Compound, Space group, Case, Functional, Remark, Surface formation energy [J m-2], lab value
Cd₂ZnTe₃, "P3m1, No. 156", "(112̄0) slab, film thickness 9.0 Å", PBEsol, -, 0.26, -
HfZr₂N₃, "P3̄m1, No. 164", "(101̄0) slab, film thickness 5.5 Å", PBEsol, -, 2.86, -
Fe₂CoNi, "P4/mmm, No. 123", "(1 1 0) slab, film thickness 8.1 Å", BLYP, doubtful: it includes the strain energy of another functional's geometry, 1.44, -
AuAgIn, "F4̄3m, No. 216", "(1 1 0) slab, film thickness 4.5 Å", PET-OMat-S (machine-learned potential), -, 0.57, -
L12 TiZn3, Pm-3m, "(111) surface, 4.5 Å film", PET-OMat-S (machine-learned potential), -, 1.16, -
Mn₃Sn, "P6₃/mmc, No. 194", "(0001) slab, film thickness 6.4 Å", MACE-MPA-0 (machine-learned potential), -, 1.22, -
Au3AgIn, P3m1, "(11-20) surface, 4.6 Å film", PBE+D3(BJ), doubtful: it includes the strain energy of another functional's geometry, 1.04, -
PtPdSi₂, "Pmn2₁, No. 31", "(1 0 0) slab, film thickness 5.3 Å", PET-OMat-S (machine-learned potential), -, 1.29, -
Sn₂CGe, "R3m, No. 160", "(112̄0) slab, film thickness 6.0 Å", RPBE, doubtful: it includes the strain energy of another functional's geometry, 0.18, -
NbReSi, "P6̄2m, No. 189", "(101̄0) slab, film thickness 11.8 Å", r²SCAN, doubtful: it includes the strain energy of another functional's geometry, 2.69, -
BaPbS₂, "R3̄m, No. 166", "(112̄0) slab, film thickness 4.3 Å", PBEsol, -, 0.35, -
ordered Hf₀.₅Ti₀.₅O₂, "P4̄2₁m, No. 113", "(1 0 0) slab, film thickness 7.1 Å", PBEsol, doubtful: it includes the strain energy of another functional's geometry, 1.23, -
ordered Mg₀.₂₅Zn₀.₇₅O, "Amm2, No. 38", "(0 1 0) slab, film thickness 11.7 Å", AM05, -, 2.99, -
beta-Ag₂Te, -, "(0 0 1) slab, film thickness 3.8 Å", PBE+D4, doubtful: it includes the strain energy of another functional's geometry, 0.79, -
SiC, "P6₃/mmc, No. 194", "(101̄0) slab, film thickness 9.9 Å", r²SCAN, doubtful: it includes the strain energy of another functional's geometry, 3.30, "SiC (hexagonal, P63mc): mean surface energy = 3 J/m²"
Cs2TiPCl, P-6m2, "(11-20) surface, 4.3 Å film", PBEsol, -, 0.32, -